Calculated properties

ring cleavage of surface-bound cyclo[CCCHCHCH] to give the open-chain species CCHCHCHC* on Rh(211)
functional: rev-vdW-DF2
remark: this method missed its lab check
E_a from the adsorbed reactant: 0.44 eV

the reaction (CH3)3CN* → CH3C(CH2)(CH3)N* + H* on Si-terminated Mo3Si(110)
functional: r2SCAN+rVV10//rev-vdW-DF2
remark: the same calculation in rev-vdW-DF2 missed its lab check
E_a from the adsorbed reactant: 1.39 eV